Calculated properties

* HfCrAs (P-62m): HSE average DOS within approximately ±0.4 eV of the Fermi level 0.410 states/eV per atom
* Nb4V2CN5 (P3m1), P_N center (site 4 of 5), substituted fraction x = 1/20: r2SCAN+SOC average DOS within approximately ±0.4 eV of the Fermi level 0.358 states/eV per atom
* δ-Al3Ni2 (P-3m1), Hg substituting for Al (11-fold site), 1 in 18: r²SCAN average DOS within approximately ±0.4 eV of the Fermi level 0.293 states/eV per atom
* C14 TaCo2 (P63/mmc), Mn substituting for Ta, 1 in 12: r2SCAN+rVV10 average DOS within approximately ±0.4 eV of the Fermi level 1.159 states/eV per atom, degree of spin polarisation around E_F -17.89 %, net spin magnetisation per cell 40.53 Bohr magnetons, largest local spin magnetic moment μ_spin 3.637 Bohr magnetons
* Ba3Cu4P4 (P-3m1), P_i[0] center, 33 atoms per supercell: HSE average DOS within approximately ±0.4 eV of the Fermi level 0.216 states/eV per atom
* BaCu4As2 (R-3m): GGA-PBEsol average DOS within approximately ±0.4 eV of the Fermi level 0.291 states/eV per atom
* Ge2Si5C (Amm2): v2-sregTM average DOS within approximately ±0.4 eV of the Fermi level 0.090 states/eV per atom
* Sr3Mg4Y (P4/mmm), Mg_Sr[0] center (next to 8 Mg, 5 Sr and 1 Y), 32 atoms per supercell: GGA-PBEsol average DOS within approximately ±0.4 eV of the Fermi level 0.920 states/eV per atom
* scheelite-type potassium tetraoxoruthenate(VII), Sr_K center, substituted fraction x = 1/4: GGA-PBEsol average DOS within approximately ±0.4 eV of the Fermi level 0.533 states/eV per atom, degree of spin polarisation around E_F 46.46 %, net spin magnetisation per cell 4.975 Bohr magnetons, largest local spin magnetic moment μ_spin 0.527 Bohr magnetons
* Pd2P (P31m), Cu substituting for Pd (11-fold site), 1 in 18: HISS average DOS within approximately ±0.4 eV of the Fermi level 0.332 states/eV per atom
* SnZnCrSe4 (Imma): r2SCAN+rVV10 average DOS within approximately ±0.4 eV of the Fermi level 0.332 states/eV per atom, degree of spin polarisation around E_F 29.74 %, largest local spin magnetic moment μ_spin 3.184 Bohr magnetons
* TiV2Ir (F-43m): r2SCAN+D3(BJ) average DOS within approximately ±0.4 eV of the Fermi level 0.798 states/eV per atom
* ZrVS4 (Pc): GGA-PBEsol average DOS within approximately ±0.4 eV of the Fermi level 0.314 states/eV per atom, degree of spin polarisation around E_F 79.01 %, G_VRH 38.40 GPa, VRH Young's modulus 100.3 GPa, largest local spin magnetic moment μ_spin 1.020 Bohr magnetons, Hill-averaged Poisson ratio 0.306
* AuCuSn2 (R-3): DFT-LDA average DOS within approximately ±0.4 eV of the Fermi level 0.346 states/eV per atom
* Sc2NiPtCu2Sn2 (P-4m2): LAK average DOS within approximately ±0.4 eV of the Fermi level 0.339 states/eV per atom
* YPdAl5 (P4/mmm), neutral Pd-on-Al antisite (12-fold site), 28-atom cell: GGA-PBEsol average DOS within approximately ±0.4 eV of the Fermi level 0.277 states/eV per atom
* TiNiCuZn (F-43m): DFT-LDA average DOS within approximately ±0.4 eV of the Fermi level 0.728 states/eV per atom
* La3YPt8 (Cm), Ba_La center (next to 4 La and 12 Pt), substituted fraction x = 1/9: r2SCAN+SOC (remark: doubtful: the average over energy may be far from the value at the Fermi level itself, and can even change the other way) average DOS within approximately ±0.4 eV of the Fermi level 0.476 states/eV per atom
* Sr3PdSn3Bi2 (P31m), V_Sn[0] center, 27 atoms per supercell: GGA-PBEsol average DOS within approximately ±0.4 eV of the Fermi level 0.444 states/eV per atom
* CaRhN (P4/mmm), C_N center, substituted fraction x = 1/8: r2SCAN+rVV10 average DOS within approximately ±0.4 eV of the Fermi level 0.429 states/eV per atom
* Nb2Pt2Ag5Pd3 (Cm): HSE average DOS within approximately ±0.4 eV of the Fermi level 0.468 states/eV per atom, alloy formation enthalpy from the Cmmm parent compounds NbPtPd4 and NbPtAg4 -35.73 meV atom⁻¹
* Y2Pt4Ge3Si (P-4m2): GGA-PBEsol average DOS within approximately ±0.4 eV of the Fermi level 0.478 states/eV per atom
* CaCu2GaGe (Imm2): HSE average DOS within approximately ±0.4 eV of the Fermi level 0.294 states/eV per atom
* TiMoAl6 (P4/mmm): r2SCAN+SOC average DOS within approximately ±0.4 eV of the Fermi level 0.289 states/eV per atom
* Ba2ZnAl7 (P-4m2), V_Ba[0] center, 40 atoms per supercell: r²SCAN average DOS within approximately ±0.4 eV of the Fermi level 0.334 states/eV per atom
* PuRu3C (Pm-3m), Hf_Pu center, 14.3% Hf-doped: r²SCAN average DOS within approximately ±0.4 eV of the Fermi level 0.585 states/eV per atom, degree of spin polarisation around E_F 35.62 %, net spin magnetisation per cell 24.16 Bohr magnetons, largest local spin magnetic moment μ_spin 4.377 Bohr magnetons
* D019 Ni3In, Rh_In center, substituted fraction x = 1/6: GGA-PBEsol average DOS within approximately ±0.4 eV of the Fermi level 1.288 states/eV per atom, largest local spin magnetic moment μ_spin 0.299 Bohr magnetons
* Zr3NbTi2Ge4 (Amm2): GGA-PBEsol average DOS within approximately ±0.4 eV of the Fermi level 0.756 states/eV per atom, alloy formation enthalpy from the P4/mbm parent compounds Zr2TiGe2 and Nb2TiGe2 6.822 meV atom⁻¹
* Sc3Ru2Au (P4/mmm): MS-PBEl average DOS within approximately ±0.4 eV of the Fermi level 0.414 states/eV per atom
* WCrCo2 (P4/mmm), Hf_W center, substituted fraction x = 1/8: GGA-PBEsol average DOS within approximately ±0.4 eV of the Fermi level 0.996 states/eV per atom
* La2Au4AgGe3 (P-4m2): HISS average DOS within approximately ±0.4 eV of the Fermi level 0.328 states/eV per atom
* Ta8Co3NiAl12 (R-3m): BEEF-vdW average DOS within approximately ±0.4 eV of the Fermi level 0.760 states/eV per atom, alloy formation enthalpy from the R-3m parent compounds Ta2NiAl3 and Ta2CoAl3 1.251 meV atom⁻¹